First-principles data

AlSiCN in P3m1; r2SCAN meta-GGA (remark: signs depend on the cell's orientation); d33 coefficient for second-harmonic generation: 1.16 pm/V
Sr-åkermanite (Sr2MgSi2O7); r2SCAN meta-GGA (remark: signs depend on the cell's orientation); d14 coefficient for second-harmonic generation: -0.01 pm/V
Nd2AlO3N in I4mm; r2SCAN meta-GGA (remark: signs depend on the cell's orientation); d31 coefficient for second-harmonic generation: 8.02 pm/V; d33 coefficient for second-harmonic generation: -5.62 pm/V
chalcopyrite CuAlSe2; r2SCAN meta-GGA (remark: signs depend on the cell's orientation); d14 coefficient for second-harmonic generation: 1.92 pm/V